r2SCAN gives the C49 titanium disilicide(151) surface an E$_{vac}$ − E$_{F}$ of 4.37 eV. In the lab, TiSi2 (Fddd) shows a work function of 3.95 eV.
r2SCAN predicts that the HfNi$_{4}$As$_{2}$(201) surface (P4$_{2}$/mnm) (non-spin-polarized) has an E$_{vac}$ − E$_{F}$ of 4.54 eV.
r2SCAN+rVV10 gives the InSn$_{2}$Bi(001) surface (Pmmn) an E$_{vac}$ − E$_{F}$ of 4.08 eV.
r2SCAN gives the LiMg$_{2}$Ni(221) surface (Fm$\bar{3}$m) (non-spin-polarized) an E$_{vac}$ − E$_{F}$ of 3.36 eV.
r2SCAN predicts that the Ti$_{2}$W(0001) surface (P$\bar{3}$m1) has an E$_{vac}$ − E$_{F}$ of 3.37 eV.
r2SCAN gives the (010) surface of CuGe2P3 (Cc) an E$_{vac}$ − E$_{F}$ of 4.89 eV.
r2SCAN gives the CrSi$_{2}$O$_{7}$(201) surface (C2) (non-spin-polarized) an E$_{vac}$ − E$_{F}$ of 7.42 eV.
r2SCAN predicts that the Sc$_{2}$WAl$_{3}$(112) surface (Cmcm) has an E$_{vac}$ − E$_{F}$ of 3.61 eV.
r2SCAN+rVV10 gives the (0001) surface of Pb2Sc5Zr2N6 (P63/mmc) an E$_{vac}$ − E$_{F}$ of 4.78 eV.
r2SCAN predicts that the Ir$_{3}$Be$_{2}$Al(20$\bar{2}$1) surface (P$\bar{3}$m1) has an E$_{vac}$ − E$_{F}$ of 4.51 eV.
r2SCAN gives SmPt2Ge2(112) surface (#129) an E$_{vac}$ − E$_{F}$ of 4.17 eV.
r2SCAN gives the Hf$_{4}$ReMnIr$_{2}$(11$\bar{2}$0) surface (R$\bar{3}$m) (non-spin-polarized) an E$_{vac}$ − E$_{F}$ of 4.49 eV.
r2SCAN+rVV10 predicts that the Ba$_{4}$O$_{3}$(0001) surface (R$\bar{3}$m) has an E$_{vac}$ − E$_{F}$ of 3.52 eV.
r2SCAN predicts that the Nb$_{3}$Cd(001) surface (C2/m) has an E$_{vac}$ − E$_{F}$ of 4.56 eV.
r2SCAN predicts that the IrSiP(110) surface (Pmn2$_{1}$) has an E$_{vac}$ − E$_{F}$ of 5.07 eV.
r2SCAN+rVV10 predicts that the BaTaO$_{3}$(210) surface (Pm$\bar{3}$m) has an E$_{vac}$ − E$_{F}$ of 2.23 eV.
r2SCAN gives the Ti$_{3}$Mo$_{2}$Tc$_{2}$(107) surface (I4/mmm) an E$_{vac}$ − E$_{F}$ of 4.60 eV.
r2SCAN+rVV10 gives the Rb$_{3}$CrSe$_{4}$(011) surface (Pnma) an E$_{vac}$ − E$_{F}$ of 4.10 eV.
r2SCAN+rVV10 predicts that the KNbTe$_{2}$(10$\bar{1}$2) surface (P6$_{3}$/mmc) has an E$_{vac}$ − E$_{F}$ of 3.46 eV.
r2SCAN predicts that the (101) surface of MnGa4Al (I4/mcm) has an E$_{vac}$ − E$_{F}$ of 4.04 eV.
r2SCAN predicts that the Fe$_{6}$Ga(21$\bar{3}$7) surface (R$\bar{3}$m) has an E$_{vac}$ − E$_{F}$ of 4.06 eV.
r2SCAN predicts that the TiTa$_{3}$Si$_{2}$(013) surface (F222) has an E$_{vac}$ − E$_{F}$ of 4.34 eV.
r2SCAN predicts that the (100) surface of Sr4Be4Ge19 (I-43m) has an E$_{vac}$ − E$_{F}$ of 3.97 eV.
r2SCAN predicts that the Al$_{2}$Ti$_{4}$N$_{3}$(01$\bar{1}$5) surface (P$\bar{3}$m1) has an E$_{vac}$ − E$_{F}$ of 3.56 eV.